Computed values

Task: estimate the LDA+U result for BaSrHfTiO₆ in I4̄ (remark: doubtful: it includes the strain energy of another functional's geometry).
Answer: E_mix (ref. BaSrHf₂O₆ and BaSrTi₂O₆, both I4̄2m) 4.29 meV/atom